Q: What does PBE0-D3(BJ)/SMD//B3LYP-D4 give for the aqueous cleavage of the Si-O bond of Si(OH)2F-OSiH3 (a cluster model of SiO2) by F⁻ (6 further explicit waters, etchant at 1 mol/L, associative path) (remark: this method missed its lab check)?
A: The Gibbs energy change ΔG for forming the prereaction complex from the separated reactants at 25 °C is -6.8 kJ mol⁻¹, the G(TS1) − G(separated reactants) for Si–F formation at 25 °C is 27.1 kJ mol⁻¹, the free energy ΔG of the reaction intermediate referenced to infinitely separated reactants (adduct, 25 °C) is -0.6 kJ mol⁻¹, the Gibbs energy at 25 °C of the second transition state, where the silicon–oxygen bond breaks, referenced to infinitely separated reactants is 52.8 kJ mol⁻¹ and the Gibbs free energy change from the separated reactants to the product complex at 25 °C is 9.8 kJ mol⁻¹.

Task: estimate the hybrid DFT (HSE06) result for a nearest-neighbor C_Si–Vac_O pair in quartz (silicon(IV) oxide) (space group P3221) (total magnetic moment 1 μB for q = +1 and 0 μB for q = 0, metastable configuration at q = 0) (remark: one charge is never the lowest (negative U); one vibration describes it poorly; such barriers missed their lab check, and real ones can be far lower).
Answer: classical hole-capture energy barrier from the crossing of the configuration-coordinate curves, initial charge 0 0.00 eV and E_b (Marcus), hole capture, q = 0 0.00 eV

Q: What does hybrid DFT (HSE06) give for Mn diffusing interstitially in rhombohedral lanthanum aluminium oxide (path: the lowest for long-range travel, charge +2) (remark: not checked against measurements)?
A: The migration energy is 2.49 eV.

Task: estimate the PBE0-D3(BJ) on r²SCAN+rVV10 geometries result for the reaction Si-O + CH3OH → Si-OCH3 + H-O of one molecule with one Si-O bond in BPSG dielectric containing three boron and two phosphorus atoms per 14 silicon atoms (represented by Si28B6P4O75) (single typical site: bond length 1.61 Å, Si under attack with 4 O neighbors, departing O with 2 Si neighbors and a bond angle of 137°) (remark: barely checked against measurements; the glass is a bond-switching model; probably about 0.2 eV too low, to judge by coupled cluster on molecules; the highest of 2 saddles).
Answer: saddle-point energy (isolated molecule + pristine glass taken as zero) 1.77 eV and barrier to reaction from the molecule's energetically most favourable state beside the bond 1.57 eV

Q: What does r²SCAN ΔSCF on r²SCAN+rVV10 geometries give for a Cl atom (in Cl5Si2; bonded to Si; one of 5 alike) of the adsorbed product of the step O-H* + Si2Cl6 → O-Si(SiCl3)Cl2* + HCl (SiCl3 = trichlorosilyl) on hydroxylated rutile SnO2(110) with 4.7 terminal and 4.7 bridging OH per nm² (surface concentration Γ = 0.78 nm⁻²) (remark: its lab check passed, but had no case like this; the product may have lower forms)?
A: The Cl 2p3/2 core ionization energy (relative to the vacuum level of the surface with no adsorbate, calibrated using one experimental peak) is 205.26 eV.

Q: What does DFT (r2SCAN) give for vacancy-mediated migration of K in hexagonal tantalum diboride (space group P6/mmm) (replacing tantalum, with a tantalum-site vacancy as its partner) (remark: this method missed its lab check; the ideal crystal is unstable in this method)?
A: The activation energy of diffusion at a fixed vacancy concentration is 6.43 eV.

Q: What does harmonic transition-state theory on r²SCAN+rVV10//rev-vdW-DF2 give for the reaction SiH3CH3* → CH3* + SiH3* on Si-terminated CoSi2(111) precovered with 3.4 acac per nm² (1.49 nm² cell, acac: acetylacetonate) (remark: the same calculation in rev-vdW-DF2 missed its lab check on clean surfaces' barriers; the surface itself rearranges; the layer has a lower arrangement that the search missed; the layer rearranges into a higher form than its reference, and a lower one may exist; the barrier may be too low, as DFT didn't follow the whole path)?
A: The base-10 logarithm of the forward reaction rate constant in s⁻¹ at 200 °C is -5.7, the base-10 logarithm of the forward reaction rate constant in s⁻¹ at 300 °C is -2.6 and the base-10 logarithm of the forward reaction rate constant in s⁻¹ at 400 °C is -0.5.

Q: What does DFT (r2SCAN) give for heavily germanium-doped ZnO (P63mc, 6.25% of the zinc replaced, 2.6×10²¹ dopant atoms/cm³) (periodic array of neutral dopants, at the undoped r2SCAN lattice, site symmetry m) (remark: not checked against measurements)?
A: The mean Ge nearest-neighbour bond length is 2.152 Å, the minimum nearest-neighbour distance of Ge is 1.850 Å, the longest Ge nearest-neighbor bond length is 2.985 Å, the off-centre displacement of germanium is 0.35 Å, the mean nearest-neighbour distance at the substitution site in the pristine host is 1.973 Å and the mean lattice strain Δa/a on cell relaxation is -0.021 %.

Task: estimate the ωB97X-D3(BJ) result for the gas-phase ligand exchange Ti(N(CH3)2)3Cp + Zn(C2H5)2 → Ti(N(CH3)2)2(C2H5)Cp + Zn(N(CH3)2)(C2H5).
Answer: d(Ti–C) of the new bond in the first product 2.12 Å, Mayer bond order of the new Ti-C bond in the first product 1.08, Hirshfeld charge of Ti in the first product 0.41 e, Zn-N bond length in the second product (bond formed by the reaction) 1.82 Å, Zn-N Mayer BO (bond formed, product 2) 0.98 and charge on the zinc centre in the second product by Hirshfeld partitioning 0.50 e

Q: What does RPBE on r²SCAN geometries give for the point defect W_Au in cubic gold dialuminide (space group Fm-3m) (element-rich limits at μ_i = μ_i(pure element) or where a vacancy formation energy reaches zero, other compounds neglected) (remark: not checked against measurements)?
A: The W impurity formation energy in the Au-rich limit, referenced to bulk W is 3.21 eV and the W impurity formation energy in the Al-rich limit, referenced to bulk W is 1.96 eV.

Q: What does DFT (r2SCAN) give for one Cu atom inserted into a silicon-rich a-SiN:H network containing 13% hydrogen (total charge +1, sample mean over the set of cells) (remark: the glass is a bond-switching model)?
A: The minimum Cu–neighbour separation at the saddle point of the migration path is 1.94 Å and the distortion energy of the amorphous matrix at the saddle point for migration is 1.16 eV.

Q: What does ωB97M-V/C-PCM//B3LYP-D4 give for HCl attack on an Al(OH)2(H2O)-AsH2 cluster representing AlAs with Al–As bond rupture in aqueous medium (pathway via initial coordination of the entering group to the metal, an alternative to the lowest one located, 3 additional explicit waters, preassembled etchant at 1 mol/L) (remark: this method missed its lab check; the metal has fewer neighbors than in many solids, so may react far more easily than its film; the metal may hold too few waters; ωB97M-V's barriers on metals are below measured ones)?
A: The Gibbs free energy barrier at 25 °C (largest rise from the reactants or any preceding minimum) is 56.1 kJ mol⁻¹.

Q: What does DFT (r2SCAN) give for Ta diffusing interstitially in θ-aluminum(III) oxide (space group C2/m) (path: the lowest for long-range travel along one line, charge +2) (remark: a rival form or path lies close; the supercell may bias an open shell's anisotropy; not checked against measurements)?
A: The migration energy E_m at ΔV/V_0 = -1.5% (hydrostatic) is 1.672 eV, the migration energy E_m at ΔV/V_0 = +1.5% (hydrostatic) is 1.661 eV, the hopping barrier for (001) biaxial strain of +2% is 1.703 eV, the migration barrier E_m, uniaxially stressed along [100] to -1% strain is 1.723 eV and the migration barrier E_m, uniaxially stressed along [100] to +1% strain is 1.616 eV.

Q: What does r²SCAN-D4/SMD//B3LYP-D4 give for the aqueous cleavage of the Si-O bond of the silicon oxynitride cluster model Si(NH2)2(OH)-OSiH3 by F⁻ with NH4⁺ (associative reaction path, 1 M etchant as a preformed complex, 3 added explicit waters) (remark: this method missed its lab check)?
A: The G_rel of the 3rd intermediate (adduct, T = 25 °C, zero at isolated reactants) is -35.9 kJ mol⁻¹, the Gibbs free energy of the fourth transition state (Si-O bond cleavage) relative to the separated reactants at 25 °C is 24.1 kJ mol⁻¹ and the Gibbs free energy change from the separated reactants to the product complex at 25 °C is -7.7 kJ mol⁻¹.

Q: What does optB88-vdW//rev-vdW-DF2 give for the reaction Ni(Me-amd)2(g) + 15/2 O2(g) → Ni(s) + 4 CO2(g) + 4 HCN(g) + 7 H2O(g) (Me-amd: N,N'-dimethylacetamidinate) (remark: this method missed its lab check, putting depositions too far uphill)?
A: The ZPE-uncorrected reaction energy (electronic energies only) is -26.11 eV, the thermodynamic driving force as ΔG of reaction at 200 °C, each gas at 1 bar is -30.85 eV, the thermodynamic driving force as ΔG of reaction at 300 °C, each gas at 1 bar is -31.78 eV and the thermodynamic driving force as ΔG of reaction at 400 °C, each gas at 1 bar is -32.72 eV.

Q: What does DFT-PBEsol give for diffusion of the interstitial H along the coincidence interface of Al3Sc(111) with Ti(0001) (1:4 interface supercell, azimuthal rotation 0°, misfit strain of -1.6% and -1.6% taken up by Ti) (remark: the same calculation in r2SCAN missed its lab check; an idealized interface)?
A: The activation energy for migration along [10-1] is 0.81 eV, the activation energy for migration along [-12-1] is 0.81 eV, the lowest activation energy for migration along the boundary minus that in the bulk is 0.61 eV and the migration barrier in the easiest direction minus the bulk's, plus the segregation energy is -0.73 eV.

Q: What does HSE06 (relaxed in HSE06) + transition-state theory with r²SCAN prefactors give for H interstitial in amorphous In-Ti-O (In:Ti = 5:1) (155-atom cell, configuration 2) (remark: a learned potential made the glass; the activation energy is too high, to judge by measurements on In-Ga-Zn oxides)?
A: The E_a of defect diffusion in charge state +1, 100–400 °C is 1.54 eV and the common logarithm of the pre-exponential diffusion constant D₀ in cm² s⁻¹, charge state +1, 100 to 400 °C is -0.3.

Q: What does DD-PBE0 on HSE06 geometries give for a nearest-neighbor Al_Si–Ti_Hf pair in hafnon (hafnium(IV) silicate) (charge +1, spin 1, about C1 symmetry, nucleus: Si with 4 O at 1.60 to 1.65 Å, 3.47 Å from the atom with the most spin)?
A: The site spin magnetisation (Voronoi-cell integration) is -0.004 electrons.

Task: estimate the TASK result for a Si vacancy near the interface of HfO2/SiO2 on Si0.75Ge0.25(001) strained to Si (7.3 Å into the Si0.75Ge0.25 from interface 4, the lower (001) face of Si0.75Ge0.25 against SiO2, at a site bonded to 1 Ge + 3 Si) (remark: one site in one model; a nearby site is lower; a lower state of another sort isn't counted; includes a wider rearrangement of the stack; the carrier is trapped on other atoms nearby; not converged with the cell's size; the same calculation in HSE06 missed its lab check).
Answer: Hubbard U of the defect level, U_eff, with q = 0 as the middle charge state 0.22 eV

Task: estimate the rev-vdW-DF2 result for the band of the symmetric N-C stretch of CH3 bonded to N (one mode per cell) at the reacting site after the step SiMe3(NMe2) → SiMe3* + NMe2* on W(110), with half a layer of O in threefold hollows (2×1) (1.1 nm² cell) (remark: not checked against measurements; the product may have lower forms).
Answer: surface-normal component of the infrared intensity per cell 12 km/mol

Task: estimate the HSE06 ΔSCF on r²SCAN+rVV10 geometries result for a C atom (in a molecule with no bond to the surface; bonded to 3 H and C; one of 3 alike) of intact adsorbed (3-aminopropyl)triethoxysilane on β-Si3N4(0001) with 6.0 NH2 and 6.0 NH per nm² (coverage 0.67 per nm²) (remark: not checked against measurements).
Answer: core-level C 1s binding-energy shift (relative to C bonded to 3 H and C in gaseous APTES) -0.83 eV

Task: estimate the rev-vdW-DF2 result for atomic B on the N-terminated ε-TaN(10-11) surface (lowest-energy site at a coverage of 1.2 B/nm²).
Answer: max. host atom displacement 0.28 Å and elastic energy of the host crystal 1.18 eV

Q: What does ωB97M-V//r²SCAN+rVV10 give for the etch step *HfF4 + HF(g) → *HfF4-F + H (on 1 O) (HF splitting its H-F bond) on fluorinated monoclinic HfO2(-111), with 18.3 F per nm² (at a site where one Hf atom starts bonded to O at 1.96, O at 1.98, O at 2.22, F at 2.01, F at 2.05, F at 2.14, F at 2.34 Å, 1.31 nm² cell) (remark: not checked against measurements; an adsorbed atom ends beneath the surface; other bonds change too; the surface is metastable, as it has a lower form)?
A: The energy of reaction ΔE_r for the same dissociation to the most energetically favorable product found (referenced to separated reactants, bonding not necessarily as written) is -0.06 eV.

Q: What does LAK on r²SCAN geometries give for InGaZnO4:Sb (R3m) at a doping concentration of 4.9×10²⁰ cm⁻³ (4% of Zn replaced) (Ga and Zn ordered into separate layers, periodic C_1h impurity centers in the neutral charge state, lattice vectors from r2SCAN before doping, SOC off) (remark: not checked against measurements)?
A: The calculated mean energy of the in-gap dopant band (VBM = 0) is 1.29 eV, the calculated lower edge of the in-gap impurity band relative to the VBM is 1.17 eV, the calculated upper edge of the in-gap impurity band relative to the VBM is 1.33 eV, the in-gap impurity band filling is 100 %, the proportion of the impurity-induced gap states residing on antimony is 30 % and the contribution from the neighbours of Sb to the impurity band in the band gap is 48 %.

Task: estimate the binary-encounter-Bethe (BEB) theory on G0W0 levels//ωB97X-D3(BJ) result for gaseous MoF (name: molybdenum monofluoride) (remark: not checked against measurements).
Answer: maximum total ionisation cross section by electron impact 7.57 Å² and electron energy at the ionization cross section maximum 76 eV

Task: estimate the PBE0-D3(BJ) on r²SCAN+rVV10 geometries result for the reaction Si-O + NH3 → Si-NH2 + H-O of one molecule with one Si-O bond in amorphous-phase Hf2Si2O5N2 (representative site, bond length 1.65 Å, first shell of attacked Si: 2 O + 2 N, first shell of leaving O: 1 Si + 2 Hf at 85° and 133° to the bond) (remark: a learned potential made the glass; the highest of 2 saddles; a higher saddle may lie on the way).
Answer: calculated zone-centre energy gap of the cell at the reaction's saddle point 5.41 eV

Task: estimate the harmonic transition-state theory on r²SCAN+rVV10//rev-vdW-DF2 result for BH3* → BH2* + H* on Rh(111) with 2.5 Me-amd per nm² (1.57 nm² cell, Me-amd: N,N'-dimethylacetamidinate) (remark: the same calculation in rev-vdW-DF2 missed its lab check on clean surfaces' barriers; any barrier to entering the layer is left out; the slab's lower magnetic state isn't used).
Answer: log10(reaction probability per collision from the gas) at 300 °C, site blocking by the layer ignored 0.0

Q: What does r²SCAN-D4//ωB97X-D3(BJ) give for an intermediate of the gas-phase ligand exchange MoO2F2 + Al(N(CH3)2)3 → MoO2(N(CH3)2)F + Al(N(CH3)2)2F (singlet state, after bond formation but before bond cleavage) (remark: not checked against measurements)?
A: The H_rel (298 K, separated reactants as zero) is -178.1 kJ mol⁻¹.

Q: What does RPBE give for ruthenium at the coincidence-lattice interface of rhodium (111) with the nitrogen-terminated (0001) face of WC-type TaN (solute coverage 1 atom per 1.00 nm², 16:13 coincidence cell, 13.9° rotation, TaN strained 1.5% and 1.5%) (remark: not checked against measurements; an idealized interface, with no sites tried inside the TaN)?
A: The E_seg,min (from a bulk Rh substitutional site, negative if bound) is -0.09 eV.

Task: estimate the TASK on r²SCAN geometries result for CdTe (F-43m) with Br replacing 6.25% of the Te atoms (9.0×10²⁰ cm⁻³) (non-SOC calculation, ordered array of charge-neutral dopants, undoped r2SCAN+rVV10 cell parameters) (remark: not checked against measurements).
Answer: Fermi level position above the conduction band edge of the undoped host in the rigid-band approximation (RBA) at the same electron count 1.025 eV and rigid-band density of states at the Fermi level of the undoped host at the same electron concentration 5.3e+21 per eV per cm³

Task: estimate the r²SCAN+rVV10 result for layered hexagonal phase of Al0.75Sc0.25N containing zinc at 2.08% and hafnium at 2.08% of the cation sites, constrained to stay flat (stress-free, Al34Sc12HfZnN48 SQS supercell, one configuration) (remark: not checked against measurements).
Answer: ΔE relative to wurtzite 110.3 meV per formula unit

Q: What does ωB97X-D3(BJ) give for the product-side complex on the gas-phase ligand-exchange pathway from Sn(CH3)Cl3 + Al(CH3)3 to Sn(CH3)2Cl2 + Al(CH3)2Cl (total electron spin 0)?
A: The Al-Cl bond distance (bond that forms during the reaction) is 2.20 Å and the Al-Cl Mayer bond order (bond formed by the reaction) is 0.82.